Formula  Symmetry  Case  Theory  Remark  Result
rock-salt TaC  -  S(C), 1 in 27  DFT (PBEsol)  -  density of states within about 0.4 eV of the Fermi level 0.323 states/eV per atom
monoclinic Sn5Ge8Si  Cm  -  hybrid DFT (HSE06)  -  density of states within about 0.4 eV of the Fermi level 0.039 states/eV per atom
monoclinic V2TaNb2C5  C2/m  H(i) (q = 0), 30-atom cell  optB88-vdW  -  density of states within about 0.4 eV of the Fermi level 0.418 states/eV per atom
Ag2Cu3Al8  Cmmm  Zn substituting for Ag, 1 in 4  vdW-DF-C09  -  density of states within about 0.4 eV of the Fermi level 0.275 states/eV per atom
tetragonal Ni8In2P  P4/mmm  -  AM05  -  density of states within about 0.4 eV of the Fermi level 0.857 states/eV per atom
orthorhombic ordered Sn0.4Ge0.3Si0.3  Imm2  -  DFT (r2SCAN)  -  density of states within about 0.4 eV of the Fermi level 0.063 states/eV per atom
Ba2CaRuO6  I4/m  neutral Ba vacancy, 30-atom cell  DFT (PBEsol)  not the ground state  density of states within about 0.4 eV of the Fermi level 0.531 states/eV per atom; spin polarisation near the Fermi level 28.86 %; net spin moment of the cell 2.882 μB; largest spin moment on one atom 0.699 μB
tetragonal W2Ag2CuAl3  P4mm  Zr(W) (next to 4 Ag, 4 Al and 4 Cu), 1 in 8  DFT (PBEsol)  -  density of states within about 0.4 eV of the Fermi level 0.617 states/eV per atom
Nb6Ni7 mu phase  -  -  DFT (r2SCAN)  -  density of states within about 0.4 eV of the Fermi level 1.070 states/eV per atom
orthorhombic PtSi  Pnma  Mo(Pt), 1 in 16  DFT (r2SCAN)  -  density of states within about 0.4 eV of the Fermi level 0.236 states/eV per atom
V6WGe  Pm-3  neutral W vacancy, 32-atom cell  r2SCAN+SOC  -  density of states within about 0.4 eV of the Fermi level 0.974 states/eV per atom
CrAl7  Fm-3m  -  rev-vdW-DF2  -  density of states within about 0.4 eV of the Fermi level 0.522 states/eV per atom; spin polarisation near the Fermi level -3.80 %; largest spin moment on one atom 2.622 μB
hexagonal NbSe2  P63/mmc  Al(Nb) (site 1 of 2), 1 in 12  HSE03  -  density of states within about 0.4 eV of the Fermi level 0.522 states/eV per atom
hexagonal BaAu4In6  P-6m2  V(Au) (q = 0) (8-fold site), 33-atom cell  optB88-vdW  -  density of states within about 0.4 eV of the Fermi level 0.378 states/eV per atom
orthorhombic Hf2VRh5  Pbam  Ti(Hf), 1 in 8  hybrid DFT (HSE06)  -  density of states within about 0.4 eV of the Fermi level 0.436 states/eV per atom
Zr5GaSn3  P63/mcm  Ti substituting for Zr (8-fold site), 1 in 20  DFT (r2SCAN)  -  density of states within about 0.4 eV of the Fermi level 0.606 states/eV per atom
monoclinic Nb3W4Mo4  C2/m  -  DFT (r2SCAN)  -  density of states within about 0.4 eV of the Fermi level 0.456 states/eV per atom
4Hc-TaSe2  P63mc  -  r2SCAN+rVV10+SOC  -  density of states within about 0.4 eV of the Fermi level 0.610 states/eV per atom
Nb6FeSn2  P31m  Ga substituting for Sn, 1 in 6  hybrid DFT (HSE06)  -  density of states within about 0.4 eV of the Fermi level 0.493 states/eV per atom
monoclinic InGa2Sb3  C2  Hg(In), 1 in 6  DFT (r2SCAN)  -  density of states within about 0.4 eV of the Fermi level 0.354 states/eV per atom
hexagonal Hf2GeSb  P63/mmc  Ge(Hf) (q = 0), 32-atom cell  DFT (r2SCAN)  -  density of states within about 0.4 eV of the Fermi level 0.417 states/eV per atom
orthorhombic IrCuB  Fdd2  -  hybrid DFT (HSE06)  -  density of states within about 0.4 eV of the Fermi level 0.152 states/eV per atom
trigonal Hf6VSb2  P31m  neutral vanadium-on-Sb antisite, 27-atom cell  DFT (r2SCAN)  -  density of states within about 0.4 eV of the Fermi level 0.811 states/eV per atom
orthorhombic YSc3Sb4  Cmmm  -  DFT (PBEsol)  -  density of states within about 0.4 eV of the Fermi level 0.195 states/eV per atom